Computed values

## tetragonal ScHfN2 [P4/mmm], m/n superlattice, m = 3, n = 3
PET-OMat-S (machine-learned potential) results
average volume per atom: 11.6 Å3/atom

## PbSe (lead(II) selenide), 2D form
WC results
calculated band gap E_g: 2.01 eV

## orthorhombic Mo2Ti2CN [Imm2]
revTPSS results
calculated band gap E_g: 0.00 eV

## ZrS2 (zirconium(IV) sulfide), 2D form, bilayer, parallel stacking, S over Zr
HSEsol results
valence band maximum below the vacuum level: 6.95 eV